First-principles data

| Compound | System | Method | Shortest zirconium–hydrogen distance [Å] |
|---|---|---|---|
| gaseous ZrH4⁺ | doublet, rearranged, cation of: zirconium tetrahydride | ωB97X-D3(BJ) | 1.810 |